{"compound": "a shorted capacitor of wurtzite Al0.67Sc0.33N (0001) between Mo(110) electrodes", "system": "8 cation planes thick, ordered alloy with zigzag chains of the rarer cation, bcc Mo strained to fit the film, abrupt single-domain model, with 1 N removed and 1 O added for each outermost cation at its top interface, polarized toward the top interface, at the interface that the polarization points toward", "method": "r2SCAN+rVV10", "remark": "not checked against measurements; the film reconstructed here", "interfacial Al–Mo contact density (Al in the film, Mo in the electrode) [per nm²]": 24.1, "shortest distance from a film aluminum atom to an electrode molybdenum atom [angstrom]": 2.51, "average Al(film)–Mo(electrode) contact distance [angstrom]": 2.86, "interfacial Sc–Mo contact density (Sc in the film, Mo in the electrode) [per nm²]": 14.5, "shortest distance from a film scandium atom to an electrode molybdenum atom [angstrom]": 2.81, "average Sc(film)–Mo(electrode) contact distance [angstrom]": 3.21}